Calculated properties

At the rSCAN level, TaBiBa₂O₆ (R-3, rhombohedral) (at 6 gigapascals) shows a V/N of 15.1 Å³ per atom.

At the SevenNet-0+D3(BJ) (machine-learned potential) level, ZrS₂I₂ (P-1, triclinic) shows a polycrystalline shear modulus in the Voigt-Reuss-Hill approximation of 7.70 GPa, a Young's modulus (Voigt–Reuss–Hill average) of 20.70 GPa and a νH of 0.344.